Crystal; Symmetry; Functional; Remark; E_mix (ref. Cs2Cd2OSe2 and Rb2Cd2OSe2, both C2/m) [meV atom⁻¹]
CsRbCd2OSe2; P-1; mBEEF; doubtful: it includes the strain energy of another functional's geometry; 3.063